Computed values

PBE predicts that orthorhombic ordered Sc0.8In0.2N (Immm) (ε_biax = -0.8% in the (010) plane) has an electron band mass of 0.31 m₀.

PBEsol+D3(BJ) gives hexagonal ordered AlSe0.5S0.5 (P-6m2) (ε_biax = +1.5% in the (0001) plane) an electron band mass of 0.67 m₀.

PBE predicts that Sc4In3N7 (C2/m) (+2% uniaxial strain along [010]) has an electron band mass of 0.90 m₀.

GLLB-SC gives an atomically thin sheet of ordered MoS1.5Se0.5 an electron band mass of 0.50 m₀.

PBE gives Pb2SbNbO6 (Amm2) an electron band mass of 0.61 m₀.

r2SCAN gives monoclinic YScAlN3 (Cm) (+1% [010] uniaxial strain) (remark: doubtful) an electron band mass of 0.32 m₀.

PBEsol gives Rb2K3Cl5 (C2/m) (+1% biaxial strain in the (001) plane) an electron band mass of 0.38 m₀.

PBEsol gives monoclinic tantalum pentoxide (Ta2O5) (Cm) ([010]–[001] shear strain: +1.5%) an electron band mass of 2.42 m₀.

PBE gives orthorhombic ZrGe3O8 (C222) (ε_biax = -3% in the (100) plane, all other strains zero) an electron band mass of 0.39 m₀.

PBEsol predicts that hexagonal Al3P3N8 (P-6) has an electron band mass of 0.46 m₀.

PBE gives Y2OSeTe (R3m) an electron band mass of 0.46 m₀.

PBE predicts that trigonal ordered ZnSe0.75Te0.25 (P3m1) has an electron band mass of 0.10 m₀.